Computed values

Within DFT (PBE), monoclinic VPtNi in C2/c (+1.2% (001) biaxial strain) is found to have a density of states within about 0.2 eV of the Fermi energy of 0.774 states/eV per atom.
trigonal Si2CGe in P3m1 was studied in DFT-LDA, where its density of states within about 0.2 eV of the Fermi energy equals 0.184 states/eV per atom.
HfW2Si6 in C222 was studied in DFT (PBEsol) (remark: doubtful: the average over energy may be far from the value at the Fermi level itself, and can even change the other way), where its density of states within about 0.2 eV of the Fermi energy equals 0.268 states/eV per atom.
rhombohedral InBP2 in R3m (-2% (0001) biaxial strain) was studied in DFT (PBE), where its density of states within about 0.2 eV of the Fermi energy equals 0.127 states/eV per atom.
hexagonal HfWN2 in P-6m2 ([0001]–[11-20] shear strain: +6.75%) was studied in DFT (r2SCAN), where its density of states within about 0.2 eV of the Fermi energy equals 0.122 states/eV per atom, its strain energy Es equals 29.77 meV atom⁻¹ and its τ_shear equals 12.62 GPa.
BaSrMo2O6 in P4/mmm was studied in PW91 (remark: doubtful), where its density of states within about 0.2 eV of the Fermi energy equals 0.358 states/eV per atom.
rhombohedral Li3Hf2Ir3B in R3m was studied in DFT-LDA, where its density of states within about 0.2 eV of the Fermi energy equals 0.627 states/eV per atom.
Within DFT-LDA, hexagonal LaCu2 in P6/mmm is found to have a density of states within about 0.2 eV of the Fermi energy of 0.632 states/eV per atom and an average Fermi velocity of 5.326 10⁵ m/s.
CdPdO2 in P4/mmm was studied in DFT-LDA, where its density of states within about 0.2 eV of the Fermi energy equals 0.419 states/eV per atom and its average Fermi velocity equals 3.753 10⁵ m/s.
hexagonal ZrTi5 in P-6m2 (+3% strain applied along the [11-20] axis) was studied in DFT (PBEsol), where its density of states within about 0.2 eV of the Fermi energy equals 1.097 states/eV per atom, its strain energy Es equals 5.300 meV atom⁻¹ and its stress along the uniaxial loading direction (positive for tension) equals 2.619 GPa.
Within DFT (PBE), orthorhombic Mo2ZrTiN4 in Pmm2 (using the Cr2ZrTiN4 cell parameters) is found to have a density of states within about 0.2 eV of the Fermi energy of 0.545 states/eV per atom.
orthorhombic Cr2O3S3 in Cmmm was studied in DFT (PBEsol), where its density of states within about 0.2 eV of the Fermi energy equals 0.449 states/eV per atom.